{"compound": "TiNbPd2", "space_group": "P4/mmm", "method": "r2SCAN", "formation energy per atom [eV atom⁻¹]": -0.39}
{"compound": "CsLiMgTe2", "space_group": "C2/m", "method": "r2SCAN", "formation energy per atom [eV atom⁻¹]": -1.25}
{"compound": "RbNiBiF6", "space_group": "P3", "method": "PBEsol", "formation energy per atom [eV atom⁻¹]": -2.23}
{"compound": "Ce2Ru2Zn", "space_group": "Immm", "method": "vdW-DF-cx", "remark": "doubtful: it includes the strain energy of another functional's geometry", "formation energy per atom [eV atom⁻¹]": -0.29}
{"compound": "ScIn2", "space_group": "P6/mmm", "method": "HSE06", "remark": "doubtful: it includes the strain energy of another functional's geometry", "formation energy per atom [eV atom⁻¹]": -0.35}
{"compound": "CsNaSeF6", "space_group": "P312", "method": "PET-MAD-S 1.6+D3(BJ) (machine-learned potential)", "formation energy per atom [eV atom⁻¹]": -2.37}
{"compound": "LuSb2O4Cl", "space_group": "P4/mmm", "method": "PBEsol", "formation energy per atom [eV atom⁻¹]": -2.12}
{"compound": "MgHgSi2P4", "space_group": "I-4", "method": "AM05", "formation energy per atom [eV atom⁻¹]": -0.31}
{"compound": "Cs2AuI", "space_group": "Cmcm", "method": "HSE06", "remark": "doubtful: it relaxed to a cell whose proportions differ from the given one's by over 8%", "formation energy per atom [eV atom⁻¹]": -0.99}
{"compound": "Ba2SbH", "space_group": "P4/nmm", "method": "r2SCAN", "formation energy per atom [eV atom⁻¹]": -1.10}
{"compound": "Sr3ZnAl3Si2", "space_group": "P-62m", "method": "PBEsol", "formation energy per atom [eV atom⁻¹]": -0.31}
{"compound": "ScGe2GaSe5", "space_group": "P3m1", "method": "HSE06", "remark": "doubtful: it includes the strain energy of another functional's geometry", "formation energy per atom [eV atom⁻¹]": -0.72}
{"compound": "Sr4SbAs", "space_group": "Cmcm", "method": "r2SCAN", "formation energy per atom [eV atom⁻¹]": -1.04}
{"compound": "LuTaAs2", "space_group": "P63/mmc", "method": "mBEEF", "formation energy per atom [eV atom⁻¹]": -0.85}
{"compound": "HfMoB4", "space_group": "P6/mmm", "method": "PBEsol", "formation energy per atom [eV atom⁻¹]": -0.71}
{"compound": "Ba2Ca8ZnCd", "space_group": "I4/mmm", "method": "MACE-MPA-0 (machine-learned potential)", "formation energy per atom [eV atom⁻¹]": -0.08}
{"compound": "ZrNb2Pd3Zn6", "space_group": "Imm2", "method": "r2SCAN", "formation energy per atom [eV atom⁻¹]": -0.30}
{"compound": "Li3LuSc2Te6", "space_group": "P-31m", "method": "rMS-RPBEl", "formation energy per atom [eV atom⁻¹]": -1.26}
{"compound": "Ti3Ta3C2N4", "space_group": "P3m1", "method": "MACE-MPA-0 (machine-learned potential)", "formation energy per atom [eV atom⁻¹]": -1.20}
{"compound": "Sn2S3", "space_group": "P-3m1", "method": "mBEEF", "remark": "doubtful: it includes the strain energy of another functional's geometry", "formation energy per atom [eV atom⁻¹]": -0.31, "measured": "Sn2S3 (Pnma): formation enthalpy = -63 kcal/mol (298 K)"}
{"compound": "CsBe4P2As", "space_group": "P4/mmm", "method": "PBEsol+D3(BJ)", "formation energy per atom [eV atom⁻¹]": -0.33}
{"compound": "ScRuNiIn", "space_group": "F-43m", "method": "r2SCAN", "formation energy per atom [eV atom⁻¹]": -0.43}
{"compound": "CsGeTeS2", "space_group": "P1", "method": "LDA", "remark": "doubtful: it includes the strain energy of another functional's geometry", "formation energy per atom [eV atom⁻¹]": -0.60}
{"compound": "Ta2PtAl3", "space_group": "P3m1", "method": "r2SCAN", "formation energy per atom [eV atom⁻¹]": -0.26}
{"compound": "Mg3CdO4", "space_group": "C2/m", "method": "LDA", "formation energy per atom [eV atom⁻¹]": -2.38}
{"compound": "ZrTiCSe", "space_group": "P-6m2", "method": "HSE06", "remark": "doubtful: it includes the strain energy of another functional's geometry", "formation energy per atom [eV atom⁻¹]": -1.29}
{"compound": "NaBi2TaO6", "space_group": "R3", "method": "mBEEF", "remark": "doubtful: it includes the strain energy of another functional's geometry", "formation energy per atom [eV atom⁻¹]": -2.03}
{"compound": "BeCd2ZnSe4", "space_group": "R3m", "method": "LAK", "remark": "doubtful: it includes the strain energy of another functional's geometry", "formation energy per atom [eV atom⁻¹]": -0.75}
{"compound": "Au7Zn", "space_group": "Fm-3m", "method": "MS0", "formation energy per atom [eV atom⁻¹]": -0.08}
{"compound": "ScCu4Al", "space_group": "F-43m", "method": "PBEsol", "formation energy per atom [eV atom⁻¹]": -0.31}
{"compound": "Sr4SnTe5", "space_group": "I4/mmm", "method": "optB86b-vdW", "remark": "doubtful: it includes the strain energy of another functional's geometry", "formation energy per atom [eV atom⁻¹]": -1.49}
{"compound": "monoclinic disilver carbonate", "method": "r2SCAN", "formation energy per atom [eV atom⁻¹]": -0.87, "measured": "formation enthalpy = -505.8 kJ/mol, or -0.8737 eV/atom (298 K)"}